First-principles data

orthorhombic BaPtPdAl2 (Cmme) was studied in MACE-MPA-0 (machine-learned potential), where its bulk modulus B_0 equals 71 GPa.

tetragonal SrInAlTe4 (P4/nbm) was studied in PBEsol, where its bulk modulus B_0 equals 25 GPa.